(110)-oriented monoclinic La2O(CN2)2 surface (C2/c, No. 15), top layer N, then C by r2SCAN => position of filled surface states above the valence band edge 0.26 eV, mean tensile surface stress (τ11 + τ22)/2 0.4 N/m
(110)-oriented monoclinic Ga2VMoO6 surface (C2/c, No. 15), top layer O, then V by r²SCAN+U => position of filled surface states above the valence band edge 0.82 eV, mean tensile surface stress (τ11 + τ22)/2 -0.4 N/m